## Ti2TaNi2Al11 in P4mm, no. 99, +1% equibiaxial strain in (100)
GGA-PBEsol results
calculated electronic band gap: 0.00 eV